Calculated properties

α-quartz SiO$_{2}$(0001) surface with 9.7 geminal silanols/nm², band of the bend of OH bonded to Si (3 modes per cell) at the reacting site before the step O-H* + SiMe3(NMe2) → O-SiMe3* + HNMe2, 1.4 nm² cell; PBEsol (remark: not checked against measurements); infrared intensity per cell for polarization perpendicular to the surface: 13 km/mol